DFT results

reactant complex (RC) of MoO2I2 + (CH3)2NNH2 → MoO2(CH3N(CH3)NH)I + HI, a gas-phase protolysis, singlet state by ωB97X-D3(BJ) -> Mo-I distance (bond that the reaction breaks) 2.68 Å, Mo-I Mayer bond order (bond that the reaction breaks) 0.98, H-N distance (bond that the reaction breaks) 1.02 Å, H-N Mayer bond order (bond that the reaction breaks) 0.97, Mo-N distance (bond that the reaction forms) 2.34 Å, Mo-N Mayer bond order (bond that the reaction forms) 0.47